DFT results

rev-vdW-DF2 with HSE06 band edges run on tetragonal perovskite lead titanate, F interstitial defect, using elemental reference phases for the atomic chemical potentials (remark: a lower state may be missing; not checked against measurements) finished: E_form (EF at midgap) = -1.17 eV, defect charge state q (EF at midgap) = -1 e
HSE06 on r²SCAN geometries run on amorphous Ga-Zn mixed oxide with a molar Ga-to-Zn ratio of 5:1, O atom (bonded to 2 Ga and 2 Zn; 3.64 Å from the defect) at an O vacancy (charge +2; the missing O was bonded to 2 Ga and 2 Zn; nearest metals Ga at 2.2 Å, Ga at 2.4 Å, Zn at 2.5 Å, Zn at 2.7 Å and Ga at 3.0 Å) (remark: such values missed their lab check; a learned potential made the glass; includes a lasting rearrangement of the glass) finished: ¹⁷O C_Q = 3.85 MHz
DFT (r2SCAN) run on Co at the Σ13 (510)[001] symmetric tilt grain boundary in fcc Cu, substituting for Cu 3.5 Å from the boundary plane, one solute atom per 0.98 nm² (remark: this method missed its lab check) finished: segregation energy relative to a substitutional site in bulk Cu (negative = favorable segregation) = 0.01 eV
r²SCAN on r²SCAN+rVV10 geometries run on clean W(110), O atom (bonded to 3 W of the surface) of reacted N2O (split into N2 (on W) and O (on W)), areal coverage of 0.88 per square nanometer (remark: other products may be lower) finished: ground-state Bader charge of O = -1.14 e, net Bader charge of the core-ionized oxygen atom, core-hole charge included = -0.77 e, screening electrons gained by the adsorbate with the core hole (Bader count, which overstates charge transfer) = 0.65